DFT results

Q: What does LDA on r2SCAN+rVV10 geometries give for Ge-doped 180° (010) domain wall (Ge on the Zr site) in the polar orthorhombic Pca2_1 phase of ZrO$_{2}$ (tetragonal order reversed and polar layers in registry across the DW (local Pbca structure), defect charge 0, site (0, 0, 0) of the nonpolar reference cell, 1 defect/54 Å² of DW) (remark: not checked against measurements)?
A: The binding energy to the wall (positive if they attract) is -0.003 eV and the size of its energy difference between the two domains is 0.000 eV.

Q: What does PBEsol on r2SCAN+rVV10 geometries give for Y in place of Hf paired with a vacancy of O at the 180° domain wall on (010) in polar orthorhombic (Pca21) HfO2 (with the tetragonal pattern reversed and the polar layers in register, which is locally Pbca, charge +1, defect at (0, 0, 0) and (0.25, -0.25, 0.25) of the non-polar parent's cell, 3-fold O site, one defect per 53 Å² of wall) (remark: not checked against measurements; uncorrected for its images' field, which can attract the wall)?
A: The binding energy to the wall (positive if they attract) is -0.028 eV and the size of its energy difference between the two domains is 0.196 eV.

Task: estimate the LDA on r2SCAN+rVV10 geometries result for Sc_Al at the 180° (10$\bar{1}$0) domain wall in wurtzite AlN (IDB*-type zigzag wall, +4% biaxial c-plane strain, defect charge 0, wall area per defect 94 Å²) (remark: not checked against measurements).
Answer: binding energy to the wall (positive if they attract) 0.169 eV and size of its energy difference between the two domains 0.000 eV

Task: estimate the r2SCAN on r2SCAN+rVV10 geometries result for Ga_Zn at the 180° (21$\bar{3}$0) domain wall in wurtzite ZnO (IDB* structure, kink-kink separation 2.5 cells, kink-mediated wall motion using the existing kinks, defect charge state q = +1, areal density 1/(89 Å²) on the wall) (remark: not checked against measurements; uncorrected for its images' field, which can attract the wall).
Answer: binding energy to the wall (positive if they attract) 0.083 eV and size of its energy difference between the two domains 0.001 eV

Q: What does r2SCAN on r2SCAN+rVV10 geometries give for a vacancy of O at the 180° domain wall on (010) in polar orthorhombic (Pca21) HfO2 (with the tetragonal pattern reversed and the polar layers in register, which is locally Pbca, charge +2, defect at (0.25, 0.25, 0.25) of the non-polar parent's cell, 4-fold O site, one defect per 53 Å² of wall) (remark: not checked against measurements; a lower form on the path isn't counted; uncorrected for its images' field, which can attract the wall)?
A: The binding energy to the wall (positive if they attract) is -0.003 eV.

Q: What does r2SCAN+rVV10 give for Si_Al at the 180° (10$\bar{1}$0) domain wall in wurtzite AlN (IDB*-type zigzag wall, +2% biaxial c-plane strain, defect charge +1, wall area per defect 93 Å²) (remark: not checked against measurements; uncorrected for its images' field, which can attract the wall)?
A: The binding energy to the wall (positive if they attract) is 0.078 eV and the size of its energy difference between the two domains is 0.000 eV.

Q: What does PBEsol on r2SCAN+rVV10 geometries give for the B_Al–Sc_Al defect pair at the (11$\bar{2}$0) 180° domain wall in wurtzite AlN (armchair IDB, pair at (0.333, 0.667, 0) and (-0.333, 0.333, -0.5) of nonpolar parent cell, total charge 0, DW area 107 Å²/pair) (remark: not checked against measurements)?
A: The binding energy to the wall (positive if they attract) is 0.111 eV and the size of its energy difference between the two domains is 0.084 eV.

Task: estimate the LDA on r2SCAN+rVV10 geometries result for Hf_Al at the 180° (21$\bar{3}$0) domain wall in wurtzite AlN (inversion domain boundary (IDB*) stepping via migration of its kinks, kink spacing 2½ cells, +4% biaxial strain normal to the polar axis, q = +1, 83 Å² of wall per defect) (remark: not checked against measurements; uncorrected for its images' field, which can attract the wall).
Answer: binding energy to the wall (positive if they attract) 0.147 eV and size of its energy difference between the two domains 0.000 eV

Q: What does r2SCAN+rVV10 give for La in place of Hf at the head-to-tail 90° domain wall on (011) in polar orthorhombic (Pca21) HfO2 (a twin that exchanges b and c, by the operation (a,c,b), charge -1, defect at (0.5, 0.5, 0) of the non-polar parent's cell, one defect per 74 Å² of wall) (remark: not checked against measurements; the two domains differ here, though by symmetry they shouldn't; the periodic cell distorts the wall's potential step; the wall slides freely from some places; uncorrected for its images' field, which can attract the wall)?
A: The binding energy to the wall (positive if they attract) is 0.413 eV.

Task: estimate the PBEsol on r2SCAN+rVV10 geometries result for Er substituting for Li at a (11$\bar{2}$0)-oriented 180° domain wall in R3c LiNbO$_{3}$ (wall of Y type, charge +2, defect at (0.25, 0.25, 0.25) in the non-polar parent phase's rhombohedral cell, coverage of one defect per 82 Å² of wall) (remark: not checked against measurements; uncorrected for its images' field, which can attract the wall).
Answer: binding energy to the wall (positive if they attract) 0.020 eV and size of its energy difference between the two domains 0.001 eV

Task: estimate the r2SCAN on r2SCAN+rVV10 geometries result for Al in place of Hf paired with a vacancy of O at the head-to-tail 90° domain wall on (011) in polar orthorhombic (Pca21) Hf0.5Zr0.5O2 (a twin that exchanges b and c, by the operation (a,c,b), cations ordered in planes that alternate along a, charge +1, defect at (0, 0, 0) and (0.25, -0.25, -0.25) of the non-polar parent's cell, 3-fold O site, one defect per 75 Å² of wall) (remark: not checked against measurements; the periodic cell distorts the wall's potential step; the wall slides freely from some places; uncorrected for its images' field, which can attract the wall).
Answer: binding energy to the wall (positive if they attract) 0.775 eV

Task: estimate the HSE06 on r2SCAN+rVV10 geometries result for Fe_Ti–V_O at the 180° (100) DW in t-PbTiO$_{3}$ (with a and b clamped to SrTiO3, charge +1, defect at (0.5, 0.5, 0.5) and (0.5, 0.5, 0) of the non-polar parent's cell, one defect per 65 Å² of wall) (remark: not checked against measurements; the defect partly reverses its neighbours; uncorrected for its images' field, which can attract the wall).
Answer: binding energy to the wall (positive if they attract) 0.214 eV and size of its energy difference between the two domains 0.113 eV

Q: What does r2SCAN+rVV10 give for Sc-doped 180° (010) domain wall (Sc on the Hf site) in the polar orthorhombic Pca2_1 phase of Hf$_{0.5}$Zr$_{0.5}$O$_{2}$ (tetragonal pattern preserved, polar layers aligned, layered cation ordering alternating along c, charge state -1, defect at (0, 0, 0) in the nonpolar parent cell, one defect per 53 Å² of wall area) (remark: not checked against measurements; uncorrected for its images' field, which can attract the wall)?
A: The binding energy to the wall (positive if they attract) is 0.000 eV and the size of its energy difference between the two domains is 0.000 eV.

Q: What does r2SCAN+rVV10 give for F in place of O at the 180° domain wall on (100) in tetragonal PbTiO3 (with a and b clamped to SrTiO3, charge +1, defect at (0.5, 0, 0.5) of the non-polar parent's cell, one defect per 65 Å² of wall) (remark: not checked against measurements; uncorrected for its images' field, which can attract the wall)?
A: The binding energy to the wall (positive if they attract) is 0.091 eV and the size of its energy difference between the two domains is 0.001 eV.

Q: What does PBEsol on r2SCAN+rVV10 geometries give for La-doped 180° (010) domain wall (La on the Hf site) in the polar orthorhombic Pca2_1 phase of Hf$_{0.5}$Zr$_{0.5}$O$_{2}$ (with the tetragonal pattern kept and the polar layers in register, cations ordered in planes that alternate along c, at +1% biaxial strain across the polar axis, charge -1, defect at (0, 0, 0) of the non-polar parent's cell, one defect per 53 Å² of wall) (remark: not checked against measurements; uncorrected for its images' field, which can attract the wall)?
A: The binding energy to the wall (positive if they attract) is 0.155 eV and the size of its energy difference between the two domains is 0.001 eV.

Q: What does PBEsol on r2SCAN+rVV10 geometries give for Sr on the Hf sublattice paired with a missing O atom at the 180° ferroelectric domain wall on (010) in polar orthorhombic (Pca2₁) HfO$_{2}$ (DW with no tetragonal-mode reversal or polar-layer shift, charge state 0, complex at (0, 0, 0) and (0.25, -0.25, 0.25) of the nonpolar parent, 3-coordinate O site, 53 Å² of DW per complex) (remark: not checked against measurements; the defect partly reverses its neighbours; the defect changes its form as the wall passes; a layer can be half reversed, so the wall's places are only nominal)?
A: The binding energy to the wall (positive if they attract) is 0.568 eV.

Q: What does LDA on r2SCAN+rVV10 geometries give for paired Sc_Ga substituents at the 180° DW on (10$\bar{1}$0) in wz-GaN (zigzag inversion domain boundary IDB*, charge state 0, defect at fractional coordinates (0.333, 0.667, 0) and (-0.667, -0.333, 0) of the non-polar parent cell, one defect per 99 Å² of wall) (remark: not checked against measurements)?
A: The binding energy to the wall (positive if they attract) is 0.132 eV and the size of its energy difference between the two domains is 0.001 eV.

Q: What does r2SCAN+rVV10 give for a V_Al–O_N defect pair at the 180° domain wall on the (21$\bar{3}$0) plane of wurtzite AlN (an IDB* broken by a kink at every 2.5 cells, which steps forward by shifting these kinks along, carrying one defect of charge -2 on every 82 Å² of wall, placed at (0.333, 0.667, 0) and (-0.333, 0.333, 0) in the cell of the non-polar parent) (remark: not checked against measurements; uncorrected for its images' field, which can attract the wall)?
A: The binding energy to the wall (positive if they attract) is 0.573 eV and the size of its energy difference between the two domains is 0.000 eV.

Q: What does r2SCAN+rVV10 give for Zr_Ga at the 180° (10$\bar{1}$0) domain wall in wurtzite GaN (IDB* zigzag wall, q = +1, 99 Å² of wall per defect) (remark: not checked against measurements; uncorrected for its images' field, which can attract the wall)?
A: The binding energy to the wall (positive if they attract) is 0.077 eV and the size of its energy difference between the two domains is 0.000 eV.

Q: What does HSE06 on r2SCAN+rVV10 geometries give for polar orthorhombic Pca2₁ Hf$_{0.5}$Zr$_{0.5}$O$_{2}$ with an O vacancy at the 180° domain wall on (010) (tetragonal pattern: kept, polar layers: in register, cation order: alternating planes along c, defect charge: +2, position in nonpolar parent cell: (0.25, 0.75, 0.25), O site coordination: 3, wall area per defect: 53 Å²) (remark: not checked against measurements; the wall slides freely from some places; the wall is held partway through a step, so it depends on the defects' spacing; uncorrected for its images' field, which can attract the wall)?
A: The binding energy to the wall (positive if they attract) is 0.491 eV.

Q: What does r2SCAN+rVV10 give for W in place of Zr at the 180° domain wall on (010) in polar orthorhombic (Pca21) ZrO2 (with the tetragonal pattern reversed and the polar layers in register, which is locally Pbca, charge +2, defect at (0, 0, 0) of the non-polar parent's cell, one defect per 54 Å² of wall) (remark: not checked against measurements; uncorrected for its images' field, which can attract the wall)?
A: The binding energy to the wall (positive if they attract) is -0.010 eV and the size of its energy difference between the two domains is 0.001 eV.

Task: estimate the r2SCAN+rVV10 result for Mg in place of Al at the 180° domain wall on (21-30) in wurtzite AlN (an IDB* with a kink every 2½ cells, whose step moves those kinks, charge -1, one defect per 82 Å² of wall) (remark: not checked against measurements; uncorrected for its images' field, which can attract the wall).
Answer: binding energy to the wall (positive if they attract) 0.069 eV and size of its energy difference between the two domains 0.000 eV

Q: What does HSE06 on r2SCAN+rVV10 geometries give for wurtzite AlN with Sc on an Al site and O on an N site, paired, at the 180° domain wall on (10$\bar{1}$0) (zigzag inversion domain boundary IDB*, charge state +1, defect at fractional coordinates (0.333, 0.667, 0) and (0.667, 0.333, 0) of the non-polar parent cell, one defect per 93 Å² of wall) (remark: not checked against measurements; uncorrected for its images' field, which can attract the wall)?
A: The binding energy to the wall (positive if they attract) is 0.106 eV and the size of its energy difference between the two domains is 0.000 eV.

Task: estimate the LDA on r2SCAN+rVV10 geometries result for Si on the Hf sublattice paired with a missing O atom at the 180° ferroelectric domain wall on (010) in polar orthorhombic (Pca2₁) HfO$_{2}$ (for a complex in the 0 charge state at (0, 0, 0) and (0.25, -0.25, 0.25) of the nonpolar parent cell, 3-fold oxygen site, one complex per 53 Å² of Pbca-like wall, tetragonal distortion inverted, polar layers in registry) (remark: not checked against measurements).
Answer: binding energy to the wall (positive if they attract) 0.053 eV and size of its energy difference between the two domains 0.001 eV

Task: estimate the HSE06 on r2SCAN+rVV10 geometries result for Zr_Al at the 180° (21$\bar{3}$0) domain wall in wurtzite AlN (IDB* structure, kink-kink separation 2.5 cells, kink-mediated wall motion using the existing kinks, defect charge state q = +1, areal density 1/(82 Å²) on the wall) (remark: not checked against measurements; uncorrected for its images' field, which can attract the wall).
Answer: binding energy to the wall (positive if they attract) 0.066 eV and size of its energy difference between the two domains 0.000 eV

Q: What does r2SCAN on r2SCAN+rVV10 geometries give for wurtzite AlN with Y on an Al site and O on an N site, paired, at the 180° domain wall on (10$\bar{1}$0) (zigzag inversion domain boundary IDB*, charge state +1, defect at fractional coordinates (0.333, 0.667, 0) and (-0.333, 0.333, 0) of the non-polar parent cell, one defect per 93 Å² of wall) (remark: not checked against measurements; uncorrected for its images' field, which can attract the wall)?
A: The binding energy to the wall (positive if they attract) is 0.192 eV and the size of its energy difference between the two domains is 0.000 eV.

Task: estimate the r2SCAN+rVV10 result for C_N at the 180° (10$\bar{1}$0) domain wall in wurtzite AlN (IDB*-type zigzag wall, -2% biaxial c-plane strain, defect charge -1, wall area per defect 92 Å²) (remark: not checked against measurements; uncorrected for its images' field, which can attract the wall).
Answer: binding energy to the wall (positive if they attract) 0.041 eV and size of its energy difference between the two domains 0.000 eV

Q: What does r2SCAN+rVV10 give for a N vacancy at the 180° domain wall on (10$\bar{1}$0) in wurtzite AlN (IDB*-type zigzag wall, +2% biaxial c-plane strain, defect charge +1, wall area per defect 93 Å²) (remark: not checked against measurements; uncorrected for its images' field, which can attract the wall)?
A: The binding energy to the wall (positive if they attract) is 0.189 eV and the size of its energy difference between the two domains is 0.000 eV.

Task: estimate the r2SCAN+rVV10 result for Al on the Hf sublattice paired with a missing O atom at the 180° ferroelectric domain wall on (100) in polar orthorhombic (Pca2₁) HfO$_{2}$ (with the tetragonal pattern reversed and the polar layers in register, charge +1, defect at (0, 0, 0) and (-0.25, -0.25, 0.25) of the non-polar parent's cell, 3-fold O site, one defect per 51 Å² of wall) (remark: not checked against measurements; the wall slides freely from some places; uncorrected for its images' field, which can attract the wall).
Answer: binding energy to the wall (positive if they attract) 0.747 eV

Q: What does r2SCAN+rVV10 give for a vacancy of O at the head-to-tail 90° domain wall on (101) in tetragonal PbTiO3 (defect at (0.5, 0.5, 0) in the nonpolar prototype cell, charge +2, areal density on the wall of 1 per 89 Å²) (remark: not checked against measurements; the periodic cell distorts the wall's potential step; uncorrected for its images' field, which can attract the wall)?
A: The binding energy to the wall (positive if they attract) is 0.164 eV and the size of its energy difference between the two domains is 0.264 eV.

Q: What does HSE06 on r2SCAN+rVV10 geometries give for Sc substituting for Li at a (11$\bar{2}$0)-oriented 180° domain wall in R3c LiNbO$_{3}$ (wall of Y type, charge +2, defect at (0.25, 0.25, 0.25) in the non-polar parent phase's rhombohedral cell, coverage of one defect per 82 Å² of wall) (remark: not checked against measurements; uncorrected for its images' field, which can attract the wall)?
A: The binding energy to the wall (positive if they attract) is 0.016 eV and the size of its energy difference between the two domains is 0.002 eV.

Task: estimate the PBEsol on r2SCAN+rVV10 geometries result for Nb in place of Li at the 180° domain wall on (11-20) in R3c LiTaO3 (the Y wall, charge +4, defect at (0.25, 0.25, 0.25) of the non-polar parent's rhombohedral cell, one defect per 81 Å² of wall) (remark: not checked against measurements; the periodic cell distorts the wall's potential step; uncorrected for its images' field, which can attract the wall).
Answer: binding energy to the wall (positive if they attract) 0.036 eV and size of its energy difference between the two domains 0.000 eV